formula; space group; case; functional; result
YZr4N4; I4/m; -; PBEsol; "electronic density of states near the Fermi level (within about 0.2 eV) 0.342 states/eV per atom; polycrystalline shear modulus in the Voigt-Reuss-Hill approximation 130.0 GPa; Hill Young's modulus EH 321.6 GPa; stiffness matrix element C11 375.9 GPa; stiffness matrix element C12 109.2 GPa; stiffness matrix element C13 100.9 GPa"
Ru2RhCo3Al6; Pm; Al_Ru (q = 0) (site 1 of 2), supercell size: 36 atoms; r²SCAN+rVV10; electronic density of states near the Fermi level (within about 0.4 eV) 0.290 states/eV per atom